{"compound": "Na₃LiMn₂Br₄Cl₄", "space_group": "Pm", "method": "r2SCANh", "remark": "doubtful: it includes the strain energy of another functional's geometry", "energy of mixing from Li2MnBr2Cl2 and Na2MnBr2Cl2 in the Pmm2 structure [meV/atom]": 3.378}
{"compound": "NaLi3Mn2Br4Cl4", "space_group": "Pm", "method": "SCAN", "remark": "doubtful: it includes the strain energy of another functional's geometry", "energy of mixing from Li2MnBr2Cl2 and Na2MnBr2Cl2 in the Pmm2 structure [meV/atom]": -1.067}